monoclinic hafnium oxide in P21/c, complex formed by an Al-on-Hf substitution and a Sn-on-Hf substitution (AlHf–SnHf), q = 0, S = 1/2, approximately C1 symmetry / DFT-HSE06 (remark: a lower, rearranged state exists) / spin population summed over all Al atoms: -0.01 electrons / spin population summed over all Hf atoms: -0.01 electrons / spin population summed over all O atoms: 1.03 electrons / spin population summed over all Sn atoms: -0.01 electrons
gallium arsenide, complex formed by a Sn-on-Ga substitution and a Zn-on-Ga substitution (SnGa–ZnGa), most stable configuration of each charge state / DD-r2SCAN / lowest eigenvalue of the elastic dipole tensor in charge state 0 (positive for lattice expansion): 4.5 eV / P2 (q = 0), elastic dipole tensor eigenvalue with P1 ≤ P2 ≤ P3 (positive for expansion): 4.8 eV / P1 in the 0 charge state (elastic dipole principal values ordered P1 ≥ P2 ≥ P3, positive for dilatation of the crystal): 5.0 eV
amorphous Ga-Zn oxide (Ga:Zn = 1:1), Ga atom (bonded to 4 O at 1.79 to 1.93 Å), defect-free, quenched sample 3 / LAK on r2SCAN geometries (remark: such values missed their lab check; a learned potential made the glass) / ⁷¹Ga C_Q: 24.6 MHz
pristine AlN(10-10), reaction AsH3(g) → AsH2* + H* (dissociative adsorption; AsH2 goes to the Al atom and H to the N atom) at two top atoms that face each other across a trough (bare Al and bare N), 1.23 nm² supercell / r2SCAN+rVV10 (remark: its k-points omit Γ, so the gap may be too wide) / vacuum-referenced highest occupied level of the unreacted slab: -5.84 eV / lowest unoccupied orbital energy of the unreacted slab on the vacuum scale: -2.42 eV
wurtzite ZnO in P63mc, Os on Zn's site, net spin 2 μB at charge +2 and 3 μB at charge +1, in a metastable form at charge +2 / DD-r2SCAN (remark: the spin is unsure) / mass-weighted lattice relaxation ΔQ between the +2 and +1 charge states: 4.65 amu^½ Å / maximum atomic displacement between charge states +2 and +1: 0.25 Å
a single Si adatom on Zr(0001) / transition-state theory on PBEsol (remark: the same calculation in r2SCAN+rVV10 missed its lab check on barriers; probably depends on the cell's size; the prefactor is assumed, and may be tenfold off) / exchange rate per path with a surface atom at 25 °C: 280 s⁻¹ / exchange rate per path with a surface atom at 100 °C: 33000 s⁻¹ / exchange rate per path with a surface atom at 250 °C: 7.8e+06 s⁻¹ / exchange rate per path with a surface atom at 400 °C: 1.6e+08 s⁻¹
bare Mo(110), band of the C-H stretch of CH2 bonded to two Mo and O (the higher in wavenumber of 2 such; one mode per cell) at the reacting site after the step OMe* → H2C=O* + H* (earlier: OMe is adsorbed alone), 1.1 nm² cell / r2SCAN+rVV10 (remark: not checked against measurements; the product may have lower forms) / out-of-plane IR intensity per cell: 0.0 km/mol
amorphous 2:1:2 indium-gallium-zinc oxide, Zn atom (bonded to 4 O at 1.95 to 2.07 Å), quenched structure 6, no defects / LAK on r2SCAN geometries (remark: such values missed their lab check; a learned potential made the glass) / electric quadrupole interaction constant C_Q(⁶⁷Zn): 13.8 MHz
bare tetragonal SrTiO3(001), TiO2-ended, ordered monolayer of the sulfonic acid C12H26O3S (R-SO3H → RSO3* + H*, R = dodecyl, H* on a surface anion), packing density 3.3 molecules/nm², 1 per supercell / optB88-vdW on rev-vdW-DF2 geometries (remark: not checked against measurements) / reaction energy per molecule relative to the uncoated surface and gas-phase molecules (negative = favorable): -4.20 eV
SiCl3I* → SiCl3* + I* on the Si-terminated Mo5Si3(110) surface / rev-vdW-DF2 / length of the breaking Si-I bond in the transition state: 2.77 Å / magnitude of the imaginary frequency at the transition state in the rigid-slab approximation: 57 cm^-1 / Q_ads^TS (Bader, net): -0.29 e / zero-point energy contribution to the forward activation barrier: -0.02 eV
bare Ni(111) surface, ordered monolayer of the carboxylic acid C12H25NO2 (R-COOH → RCOO* + ½ H2, R = 11-aminoundecyl) / rev-vdW-DF2 (remark: not checked against measurements; a small difference, which magnifies errors) / differential reaction energy per molecule from 3.85 to 4.81 molecules/nm² (negative = favorable): -1.9 eV / differential reaction energy per molecule from 4.81 to 5.50 molecules/nm² (negative = favorable): -1.3 eV
alumina in R-3c, cleavage along a (01-12) plane decorated with H interstitials, corundum phase, H areal density 4.1 nm⁻² or 1 per in-plane primitive cell, neutral supercell, cut across a 1.35 Å interlayer spacing, O termination on both sides / DFT-r2SCAN / maximum atomic moment m_max at a rigid cleavage opening of 0.25 Å: 0.36 μB / maximum atomic moment m_max at a rigid cleavage opening of 0.39 Å: 0.35 μB / maximum atomic moment m_max at a rigid cleavage opening of 0.45 Å: 0.35 μB / maximum atomic moment m_max at a rigid cleavage opening of 0.65 Å: 0.33 μB / maximum atomic moment m_max at a rigid cleavage opening of 0.9 Å: 0.32 μB / maximum atomic moment m_max at a rigid cleavage opening of 1.4 Å: 0.30 μB